Computed values

Eu$_3$Pt$_2$ (R$\bar{3}$) / DFT (r2SCAN) / Eu 5d partial density of states at the Fermi level per eV per Eu atom: 0.29 / Eu 4f partial density of states at the Fermi level per eV per Eu atom: 0.64 / Pt 5d partial density of states at the Fermi level per eV per Pt atom: 0.11
Sc$_2$NpPuO$_8$ (Cmmm) / r²SCAN+U / ΔH$_f$: -3.45 eV per atom
Cs$_2$KNaSe$_2$ (Ibam) / r²SCAN+rVV10 / density of states effective mass for electrons: 0.28 mₑ / conduction-band effective DOS at 300 K: 3.7e+18 cm⁻³ / energy of the next conduction band above the lowest one: 0.31 eV / hole eff. mass: 3.1 mₑ / valence band DOS mass: 5.9 mₑ / effective density of states for holes at T = 300 K: 3.6e+20 cm⁻³
C14H15BrClN3O3 (P-1) / r²SCAN+SOC / SOC-corrected r2SCAN band gap: 1.17 eV
Ca$_2$U$_2$O$_7$ (P$\bar{1}$) / r²SCAN+U / computed bandgap: 1.48 eV
V$_2$MoF$_8$ (C2/m) / hybrid DFT (HSE06) / computed minimum direct band gap: 0.37 eV
AgPoF6 (Fm-3m) / DFT (r2SCAN) / absorptive part of the interband relative permittivity at 0.5 eV: 2.0 / absorptive part of the interband relative permittivity at 0.75 eV: 8.3 / absorptive part of the interband relative permittivity at 1 eV: 11 / absorptive part of the interband relative permittivity at 1.25 eV: 1.5 / absorptive part of the interband relative permittivity at 1.5 eV: 0.02 / absorptive part of the interband relative permittivity at 2 eV: 0.12
Sc$_7$Al (Fm$\bar{3}$m) / DFT (r2SCAN) / zz component of the Al electric-field-gradient tensor in its principal axis system: 0.00 ×10²¹ V/m²